{"compound": "the gas-phase reaction Zn(SH)2 → Zn(SH) + SH", "method": "PBE0-D3(BJ)", "remark": "not checked against measurements", "BDE at 298 K [kJ mol⁻¹]": 343.6, "reaction entropy at a temperature of 298 K and a pressure of 1 bar [J/(mol K)]": 145}
{"compound": "gas-phase dissociative electron attachment e⁻ + EtPO3H2 → PO(OH)2 + C2H5⁻", "system": "parent molecule: ethylphosphonic acid", "method": "ωB97M-V//ωB97X-D3(BJ)", "remark": "not checked against measurements", "thermochemical threshold E_th(0 K) [eV]": 4.15}
{"compound": "amorphous Ga-Zn oxide (Ga:Zn = 1:1)", "system": "Zn atom (bonded to 5 O; 3.94 Å from the defect) at an O vacancy (charge 0; the missing O was bonded to 2 Ga and 1 Zn; nearest metals Zn at 1.6 Å, Ga at 1.6 Å, Ga at 2.7 Å, Zn at 3.7 Å and Ga at 3.7 Å)", "method": "HSE06 on r²SCAN geometries", "remark": "such values missed their lab check; a learned potential made the glass", "⁶⁷Zn quadrupole coupling constant (C_Q) [MHz]": -27.8}
{"compound": "WOF4 adsorbed on α-cristobalite SiO2(101) with 4.9 single silanols per nm²", "system": "coverage 0.61 per nm², intact", "method": "ωB97M-V//r²SCAN+rVV10", "remark": "the same calculation in r2SCAN+rVV10 missed its lab check", "E_ads (negative for stable adsorption) [eV]": -1.09}
{"compound": "In-Ga-Zn oxide (amorphous, 1:2:1 metal atomic ratio)", "system": "In atom (bonded to 5 O at 2.06 to 2.25 Å), defect-free, melt-quenched sample 3", "method": "HSE06 on r²SCAN geometries", "remark": "such values missed their lab check, which had only other elements; a learned potential made the glass", "¹¹⁵In NQCC (C_Q) [MHz]": -318}
{"compound": "amorphous In-Ga-Zn oxide (In:Ga:Zn = 1:3:6)", "system": "Zn atom (bonded to 4 O; 3.45 Å from the defect) at interstitial H (charge -1; as H on metal; nearest metals Ga at 1.6 Å, Zn at 2.0 Å, Zn at 2.1 Å, Zn at 3.2 Å and Zn at 3.3 Å)", "method": "HSE06 on r²SCAN geometries", "remark": "such values missed their lab check; a learned potential made the glass; usually not the lowest form at this charge", "⁶⁷Zn quadrupole coupling constant (C_Q) [MHz]": -13.8}
{"compound": "alpha-Al2O3", "space_group": "R-3c", "system": "Ge on Al's site next to interstitial O, charge -1, atom: Al with 7 O at 1.85 to 2.20 Å, 2.1 Å from the defect", "method": "r2SCAN", "ground-state partial charge on aluminum from Bader analysis [e]": 2.53, "Al Bader charge variation ΔQ with respect to the perfect lattice [e]": 0.01}
{"compound": "gallium nitride (GaN)", "space_group": "P63mc", "system": "wurtzite, [0001] tension at a fixed hydrostatic pressure of 8 GPa, other stress components relaxed, stress and strain relative to the hydrostatic state", "method": "r2SCAN", "tensile stress (true) at 1% extension [GPa]": 3.76, "tensile stress (true) at 2.5% extension [GPa]": 9.71, "tensile stress (true) at 5% extension [GPa]": 19.1, "tensile stress (true) at 7.5% extension [GPa]": 27.8, "tensile stress (true) at 10% extension [GPa]": 35.5, "tensile stress (true) at 12.5% extension [GPa]": 41.4}
{"compound": "Al(C2H5)3(ads) on RuAl(100) with Al termination", "method": "rev-vdW-DF2", "remark": "this method missed its lab check", "adsorption energy (negative values indicate binding) [eV]": -1.69, "formation energy relative to Al(s), CH4(g) and H2(g) [eV]": 2.72}
{"compound": "wurtzite GaN with Zn on 12.5% of the cation sites and compensating vacancies on 4.17% of the N sites", "system": "stress-free, one quasi-random Ga42Zn6N46 cell, uniform polarization reversal through the layered hexagonal structure", "method": "r²SCAN+rVV10", "transition-state cell volume normalized per cation site [Å3]": 22.32, "c/a ratio at the saddle point": 1.394, "calculated bandgap energy (at the transition state) [eV]": 0.56}
{"compound": "rock salt Al0.75Sc0.25N with In on 16.7% of the cation sites", "system": "stress-free, one quasi-random Al28Sc12In8N48 cell", "method": "LDA", "remark": "not checked against measurements", "cell length a [Å]": 4.247}
{"compound": "bare W(110)", "system": "reaction Hf(NMe2)4 → Hf(NMe2)3* + NMe2* (Hf(NMe2)4 = tetrakis(dimethylamido)hafnium) at a full inhibitor layer of HCOOH (bound by HCOOH → CHO2* + ½ H2; 7.4 per nm²), less one molecule per cell,, 1.48 nm² cell, gas at 10 Pa", "method": "transition-state theory on optB88-vdW//r²SCAN+rVV10", "remark": "not checked against measurements; the inhibitors move aside, over an unknown barrier; the product can fall back, so it assumes a further step that takes 1 s; with estimated vibrations", "log10 of the net rate per site in s⁻¹ at 150 °C, for this reaction in the absence of competing ones": -16.7, "log10 of the net rate per site in s⁻¹ at 250 °C, for this reaction in the absence of competing ones": -17.2, "log10 of the net rate per site in s⁻¹ at 350 °C, for this reaction in the absence of competing ones": -17.6}
{"compound": "gas-phase DI channel e⁻ + ZrBr4 → 2e⁻ + ZrBr3⁺ + Br", "method": "ωB97M-V//ωB97X-D3(BJ)", "remark": "not checked against measurements", "thermochemical threshold E_th(0 K) [eV]": 11.81}
{"compound": "adsorbed Ta(NH)Br4 on ε-TaN(10-11) (N termination)", "method": "rev-vdW-DF2", "length of the N–H bond in the adsorbed state [Å]": 1.03}
{"compound": "Ni3Ti-type TiPd3", "system": "structure optimized with r2SCAN", "method": "LAK", "Fermi velocity averaged over the Fermi surface [×10⁵ m/s]": 4.34}
{"compound": "cleavage of the Si–Ge bond by aqueous F⁻ in the Si(SiH3)2(OH)-GeH3 cluster model of SiGe", "system": "with 3 extra explicit water molecules and 1 M etchant, via an associative route", "method": "B3LYP-D4/C-PCM", "remark": "this method missed its lab check; rough, as its top isn't a saddle; a lower path may exist; ωB97M-V's barriers for Ge and SiGe are far above those from measured etch rates", "Gibbs free energy increase at 25 °C between the two points that define the ωB97M-V barrier [kJ mol⁻¹]": 79.6}
{"compound": "Co(NO)/CoSi2(110) with mixed Co/Si termination", "method": "r²SCAN+rVV10//rev-vdW-DF2", "remark": "the same calculation in rev-vdW-DF2 missed its lab check", "energy of formation from Co(s), NH3(g), H2O(g) and H2(g) [eV]": 1.70}
{"compound": "N vacancy near the interface of Si3N4 on the polar faces of GaN", "system": "3.4 Å into the amorphous Si3N4 from interface 1, the Ga face, (0001), of GaN against Si3N4, total charge +1, reaction: the N vacancy + H2 → 2 H on its cations", "method": "HISS", "remark": "one path at one site in one model; not checked against measurements", "forward reaction barrier [eV]": 0.75, "reverse activation energy [eV]": 1.84, "energy of the final state relative to the initial state [eV]": -1.09}
{"compound": "zinc blende gallium arsenide", "system": "complex formed by a Cu substitutional on Ga and an As vacancy defect, minimum-energy configuration at every charge state", "method": "HSE06", "defect level E(+1/-1) − E_v, hydrostatic strain with ΔV/V₀ = -1.5% [eV]": 0.459, "defect level E(+1/-1) − E_v, hydrostatic strain with ΔV/V₀ = +1.5% [eV]": 0.651, "defect level (+1/-1) above E_v with -2% biaxial strain in the (001) plane, in the energetically preferred orientation [eV]": 0.263, "defect level (+1/-1) above E_v with +2% biaxial strain in the (001) plane, in the energetically preferred orientation [eV]": 0.534, "(+1/-1) charge transition level above the VBM at -1% strain under uniaxial stress along [110], most favorable defect orientation [eV]": 0.435, "(+1/-1) charge transition level above the VBM at +1% strain under uniaxial stress along [110], most favorable defect orientation [eV]": 0.556}
{"compound": "a Si dangling bond (backed by two Si and one O) with added F near the interface of HfO2 on Si(001)", "system": "0.5 Å into the Si from interface 1, the upper (001) face of Si against HfO2", "method": "HSE06", "remark": "one site in one model; the site was built around H, so may be tight; a lower structure may be missing; not checked against measurements", "passivation energy relative to F2 molecules (negative if exothermic) with the Fermi level at Si midgap [eV]": -5.31, "passivation reaction energy ΔE_r (products minus reactants, HF source, 1/2 H2 by-product, E_F at mid-gap of Si) [eV]": -2.41}
{"compound": "gas-phase dissociative electron attachment e⁻ + Ir(Me-amd) → Ir + Me-amd⁻", "system": "Me-amd: N,N'-dimethylacetamidinato", "method": "r²SCAN-D4//ωB97X-D3(BJ)", "remark": "not checked against measurements; includes a large, rough spin-orbit shift", "thermochemical threshold E_th(0 K) [eV]": 1.45}
{"compound": "otherwise H-terminated 4H-SiC(11-20)", "system": "reaction PH2* → PH* + H* (decomposition of an adsorbed fragment; the group's H moves to a surface C atom that is bonded to its site) at two bonded surface atoms (Si-PH2 and bare C), surface cell area 1.07 nm²", "method": "transition-state theory on ωB97M-V//r²SCAN+rVV10 with a CCSD(T) cluster correction", "remark": "r2SCAN+rVV10 missed its lab check on barriers", "log10 k (k in s⁻¹) at 1100 °C": 9.3, "log10 k (k in s⁻¹) at 1350 °C": 9.9, "log10 k (k in s⁻¹) at 1600 °C": 10.3}
{"compound": "an O vacancy holding two H in amorphous InGaZnO4", "system": "mean over sites", "method": "HSE06 (relaxed in HSE06) + transition-state theory with r²SCAN prefactors", "remark": "a learned potential made the glass; not checked against measurements", "common logarithm of the lowest-barrier rate per second for one of two metal-bound H moving to form a hydroxyl, the other H staying on metal, q = 0, 100 °C": -3.3, "common logarithm of the lowest-barrier rate per second for one of two metal-bound H moving to form a hydroxyl, the other H staying on metal, q = 0, 250 °C": 1.5, "common logarithm of the lowest-barrier rate per second for one of two metal-bound H moving to form a hydroxyl, the other H staying on metal, q = 0, 400 °C": 4.2}
{"compound": "gas-phase reaction [La(NMe2)3]2 → 2 La(NMe2)3", "method": "r²SCAN-D4//PBE0-D3(BJ)", "remark": "not checked against measurements", "dissociation enthalpy ΔH at 298 K [kJ mol⁻¹]": 195.0}
{"compound": "hexagonal boron nitride", "system": "O substitutional on N, at the measured lattice, charge 0, spin 1/2, about Cs symmetry, nucleus: N with 3 B at 1.44 to 1.45 Å, 3.9 Å from the atom with the most spin, mean of 2 alike", "method": "PBEsol on HSE06 geometries", "¹⁴N Fermi contact hyperfine constant [MHz]": 1.94, "dipolar hyperfine coupling T of ¹⁴N (A∥ = A_iso + 2T) [MHz]": 0.20, "e²Qq/h (¹⁴N) [MHz]": 0.18, "local spin population from Voronoi analysis [electrons]": 0.005}
{"compound": "single N2 molecule in an interstitial position in amorphous Ga2O3", "system": "adjacent to a void, where the charge 0 state is an N2 molecule with no metal bound to either N, Fermi energy at the conduction band edge, relative to gaseous N2", "method": "HSE06", "remark": "a learned potential made the glass; not checked against measurements; without dispersion; one site in one model", "defect formation energy E^f[X^q] for q = 0 [eV]": 0.72}
{"compound": "reaction ScHCp2* → ScCp2* + H* on Al/Sc-terminated Al3Sc(111)", "method": "harmonic transition-state theory on optB88-vdW//rev-vdW-DF2", "remark": "the same calculation in rev-vdW-DF2 missed its lab check on barriers", "log10(k_f/s⁻¹) at 200 °C": 11.4, "log10(k_f/s⁻¹) at 300 °C": 11.7, "log10(k_f/s⁻¹) at 400 °C": 11.9, "log10 k_b (s⁻¹ per site, unit coverages) at 300 °C": 11.4}
{"compound": "amorphous indium gallium oxide with an atomic In:Ga ratio of 1:1", "system": "In atom (bonded to 6 O; 3.78 Å from the defect) at an O vacancy (charge +2; the missing O was bonded to 2 In and 1 Ga; nearest metals In at 2.1 Å, Ga at 2.5 Å, In at 2.6 Å, In at 3.2 Å and In at 3.3 Å)", "method": "r2SCAN", "remark": "such values missed their lab check, which had only other elements; a learned potential made the glass; includes a lasting rearrangement of the glass", "¹¹⁵In NQCC (C_Q) [MHz]": 182, "EFG asymmetry parameter η": 0.62}
{"compound": "Si-alloyed polar Pca2₁ HfO2 with Si on 6.25% of cation sites", "system": "single-domain (001) epitaxial film at -3% in-plane biaxial strain, single Hf30Si2O64 SQS, 1 ∥ long axis, 3 ∥ polarization defined relative to the fluorite phase", "method": "PBEsol", "remark": "not checked against measurements", "piezoelectric constant e31 [C/m2]": -0.70, "piezoelectric constant e32 [C/m2]": -1.57, "piezoelectric constant e15 [C/m2]": 0.04, "piezoelectric constant e24 [C/m2]": 0.86}
{"compound": "gas-phase reaction BiCl2(OSiMe3) → BiCl2 + OSiMe3", "method": "r²SCAN-D4//PBE0-D3(BJ)", "remark": "not checked against measurements", "BDE at 298 K [kJ mol⁻¹]": 309.4}
{"compound": "SiHF(ads) on NiSi2(111) with Si termination", "method": "optB88-vdW//rev-vdW-DF2", "remark": "the same calculation in rev-vdW-DF2 missed its lab check", "formation energy taking HF(g), SiH4(g) and H2(g) as reference states [eV]": -1.44}
{"compound": "oxygen vacancy in amorphous In–Zn–O (In:Zn = 1:3)", "system": "simulation cell of 153 atoms, sample ID 5", "method": "HSE06 (relaxed in HSE06)", "remark": "a learned potential made the glass; not checked against measurements", "long-range E_m from the lowest-energy site in the +2 charge state [eV]": 1.31}